Formula; Space group; System; Method; Remark; Result
amorphous InGaZnO4 of low density (4.75 g/cm³); -; "O atom (bonded to 3 In; to 4 In without the defect; 3.54 Å from the defect) at interstitial H (charge -1; as a hydroxyl; nearest metals Zn at 2.5 Å, In at 2.7 Å, In at 2.7 Å, Ga at 2.9 Å and Ga at 3.6 Å)"; HSE06 on r²SCAN geometries; "such values missed their lab check; a learned potential made the glass; it may ionize in a larger cell; metals trap two of the electrons, and in HSE06 such forms are almost never as stable as charge +1"; ¹⁷O quadrupolar coupling constant C_Q 4.20 MHz
LaPt5; P6/mmm, No. 191; r2SCAN-relaxed structure; r2SCAN; -; average carrier speed at the Fermi level 5.47 ×10⁵ m/s
rutile TiO2; P42/mnm; Ni on Ti's site; HSE06; this charge state isn't settled; "distance between Ni and its nearest neighbor O in the -4 charge state 2.03 Å; off-centre displacement of the Ni atom at charge -4 0.00 Å"
B at the Σ3 (112)[1-10] twin (coherent, symmetric tilt) in bcc Mo; -; interstitial solute, areal density 8.22 nm⁻²; r2SCAN; -; "nearest-neighbor B-Mo distance (shortest) 2.10 Å; Q_Bader of solute B -1.02 e; normal expansion relative to the clean grain boundary 0.45 Å"
SiMe3(NMe2) adsorbed on fluorinated bixbyite In2O3(111), with 3.4 bridging F per nm²; -; coverage 0.56 per nm², reacted: split into SiC4H12N (on O) and CH3 (on O), 1 Si-C bond opened; r²SCAN+rVV10; "not checked against measurements; electrons probably enter the slab's conduction band, so it's sensitive to the cell and method; other products may be lower"; energy of reactive adsorption from the gas phase, negative for exothermic adsorption -0.61 eV
an N dangling bond (backed by three Ga) near the interface of SiO2 on the polar faces of GaN; -; 0.8 Å into the GaN from interface 2, the N face, (000-1), of GaN against SiO2, total charge 0, reaction: N-H → bare N + H on a nearby anion; RPBE + transition-state theory with a kT/h prefactor; "one path at one site in one model; not checked against measurements"; "log10 of the zero-point-energy-corrected forward reaction frequency in Hz (s⁻¹) at 125 °C -1.1; log10 of the zero-point-energy-corrected forward reaction frequency in Hz (s⁻¹) at 400 °C 4.8"
a-InZnO (In:Zn = 1:3); -; "O atom (bonded to 1 In and 3 Zn; 3.36 Å from the defect) at an O vacancy (charge +2; the missing O was bonded to 3 In and 1 Zn; nearest metals In at 2.0 Å, In at 2.2 Å, In at 2.6 Å, Zn at 2.8 Å and Zn at 2.9 Å)"; r2SCAN; "such values missed their lab check; a learned potential made the glass; includes a lasting rearrangement of the glass"; "¹⁷O quadrupolar coupling constant C_Q -2.99 MHz; asymmetry η_Q of the quadrupole coupling tensor 0.67"
interstitial O2 molecule in amorphous In-Ga-Zn oxide (In:Ga:Zn = 5:1:6); -; averaged over sites adjacent to voids, E_F at the CBM, relative to O2 gas; HSE06; "a learned potential made the glass; not checked against measurements, and a related check on crystals missed; without dispersion"; "defect formation energy E^f[X^q] for q = 0 1.25 eV; defect formation energy E^f[X^q] for q = -1 0.58 eV; defect formation energy E^f[X^q] for q = -2 0.32 eV"